{"formula": "trigonal ordered Ge₀.₂₅Si₀.₇₅", "sg": "P3̄m1", "case": "Sb_Ge, sublattice concentration 1/8", "xc": "revTPSS", "computed gap between filled and empty levels [eV]": 0.000}
{"formula": "PtI2", "sg": "P-1", "case": "Au substituting for Pt, 1 in 12", "xc": "PET-OMat-S+D3(BJ) (machine-learned potential)", "substitution energy [eV]": 0.26}
{"formula": "Ga4PbSi", "sg": "R3m", "xc": "PBEsol", "lattice constant a [Å]": 3.896, "lattice constant c [Å]": 28.44}
{"formula": "RuIr", "sg": "P4/mmm", "xc": "PBE", "remark": "doubtful: it includes the strain energy of another functional's geometry", "energy of formation [eV per atom]": -0.02}
{"formula": "(010)-oriented monoclinic Al2 Ga1 P3 surface", "sg": "Cc", "case": "5.8 Å thick layer", "xc": "PBE+D3(BJ)", "ionization potential [eV]": 5.59}
{"formula": "ScGaO3", "sg": "C2/m", "case": "(100) surface, 18.8 Å film", "xc": "PBE", "computed smallest direct gap [eV]": 3.551}
{"formula": "CrPb2O5", "sg": "C2/m", "case": "neutral Pb vacancy (3-fold site), 32-atom cell, from the pure elements", "xc": "LDA", "remark": "doubtful: it includes the strain energy of another functional's geometry", "defect formation energy [eV]": 4.02}
{"formula": "zinc-blende AlAs", "sg": "F-43m", "case": "(110) surface, 8.1 Å film", "xc": "PBEsol", "electron affinity [eV]": 4.26, "experimental value": "AlAs (zincblende, F-43m): electron affinity 3.5 eV (298 K)"}
{"formula": "(100)-oriented orthorhombic Ge3 Si2 Sn1 surface", "sg": "Pmn2₁", "case": "H-terminated 6.2 Å slab", "xc": "SevenNet-l3i5 (machine-learned potential)", "surface energy relative to the bulk and H2 molecules [J/m²]": 0.417}
{"formula": "cubic Se5 Te3", "sg": "Pm3̄m", "xc": "r²SCAN", "remark": "doubtful: the cell and its end members may not have kept one structure", "energy of mixing from Te and Se in the Pm-3m structure [meV/atom]": -7.899}
{"formula": "rock-salt SiC", "sg": "Fm-3m", "case": "(001) surface, 8.1 Å film", "xc": "LDA", "work function [eV]": 4.87, "experimental value": "SiC (phase not stated): work function 3.5 eV (thermionic emission)"}
{"formula": "NaLiTaNbO6", "sg": "R3", "xc": "LDA", "computed band gap [eV]": 3.17}
{"formula": "HfO2", "sg": "Pbca", "case": "(001) surface, 5.1 Å film", "xc": "LDA", "ionization potential [eV]": 7.64}
{"formula": "TiNi2AuZn2", "sg": "P4mm", "xc": "PBE", "lowest optical phonon at the zone centre (negative if imaginary) [cm⁻¹]": 68.75}
{"formula": "β-tellurium(IV) oxide", "xc": "r²SCAN", "mean electron mass [electron masses]": 0.50}
{"formula": "(100)-oriented orthorhombic Al1 As3 Ga2 surface", "sg": "Imm2", "case": "4.0 Å thick layer", "xc": "PBE+D3(BJ)", "remark": "doubtful: it includes the strain energy of another functional's geometry", "surface energy [J/m²]": 0.74}
{"formula": "(010)-oriented orthorhombic As1 Ga3 P2 surface", "sg": "Imm2", "case": "11.7 Å thick layer", "xc": "LDA", "electron affinity [eV]": 4.37}
{"formula": "Pt3S2Se4", "sg": "C2/m", "xc": "PBE+D3(BJ)", "lattice constant a [Å]": 11.51, "lattice constant b [Å]": 3.705, "lattice constant c [Å]": 8.017, "density [g/cm³]": 9.389, "mean distance to the nearest neighbour [Å]": 2.465, "β of the conventional cell [°]": 92.80}
{"formula": "orthorhombic ordered SbSBr₀.₅I₀.₅", "sg": "Pmn2₁", "case": "atomically thin sheet, 2L", "xc": "PBE0@PBE", "remark": "doubtful: the step to a band edge, which was taken from another method's bands, may not hold here", "computed smallest direct gap [eV]": 3.061}
{"formula": "PbCdSeS", "sg": "I-4m2", "xc": "MACE-MPA-0 (machine-learned potential)", "volume [Å³ per atom]": 25.6}
{"formula": "beta-trisilicon tetranitride", "case": "neutral V_N (site 2 of 2), 28-atom host supercell, N-rich regime", "xc": "PBE+D3", "remark": "doubtful: it includes the strain energy of another functional's geometry", "defect formation energy [eV]": 5.51}
{"formula": "(100)-oriented orthorhombic ordered Ta₀.₅Nb₀.₅P surface", "sg": "Imm2", "case": "8.3 Å thick layer", "xc": "LDA", "remark": "doubtful: it includes the strain energy of another functional's geometry", "surface energy [J/m²]": 3.16}
{"formula": "(010)-oriented monoclinic ordered Sr₀.₆Ca₀.₄O surface", "sg": "C2/m", "case": "5.2 Å thick layer", "xc": "PBE", "computed band gap [eV]": 1.40}
{"formula": "trigonal Se1 Te1 Zr1", "sg": "P3m1", "case": "neutral Seᵢ, 27-site supercell", "xc": "PBE+D3(BJ)", "density of states within about 0.4 eV of the Fermi level [states/eV per atom]": 0.361}
{"formula": "trigonal lanthanum yttriate (LaYO₃)", "sg": "P3m1", "case": "(112̄0) facet, 7.6 Å thick layer", "xc": "HSE06@PBE", "electron affinity [eV]": 1.07}
{"formula": "hexagonal ordered Ge₁.₅Si₁.₅N₄", "sg": "P6̄", "case": "S_N (next to 2 Ge and 1 Si), sublattice concentration 1/16", "xc": "PBE", "remark": "doubtful: it includes the strain energy of another functional's geometry", "substitution energy [eV]": 3.56}
{"formula": "orthorhombic ordered Na₀.₅Li₀.₅H₂N", "sg": "Fdd2", "xc": "PET-OMAD-S (machine-learned potential)", "shear modulus (Hill average) [GPa]": 15.09, "Young's modulus (Hill average) [GPa]": 36.66, "highest zone-centre vibration of the computed cell [cm⁻¹]": 3373, "Poisson's ratio (Hill average)": 0.214, "longitudinal speed of sound in a polycrystal [km/s]": 5.431, "transverse speed of sound in a polycrystal [km/s]": 3.274}
{"formula": "Ni2HgSi", "case": "(110) film, about 8 Å thick (on the ordered crystal's own axes)", "xc": "PBE", "remark": "doubtful", "density of states within about 0.2 eV of the Fermi level [states/eV per atom]": 0.430}
{"formula": "hexagonal Se1 Te1 W1", "sg": "P6₃mc", "case": "neutral Te_Se, 24-atom supercell, referenced to the pure elements", "xc": "r2SCAN+D3(BJ)", "defect formation energy [eV]": 0.77}
{"formula": "CoNiSi4", "sg": "R-3m", "case": "As substituting for Si (10-fold site), 25% As", "xc": "LDA", "density of states within about 0.4 eV of the Fermi level [states/eV per atom]": 0.349}
{"formula": "cubic silicon(IV) oxide (SiO₂)", "sg": "P2₁3", "xc": "r²SCAN", "lattice constant a [Å]": 7.098, "experimental value": "a = 7.12 Å (high-cristobalite, high-temperature form)"}
{"formula": "MnP-type NiSi", "sg": "Pnma", "case": "(100) surface, 10.3 Å film", "xc": "PBEsol", "work function [eV]": 4.90, "experimental value": "NiSi (Pnma): work function 4.82 eV"}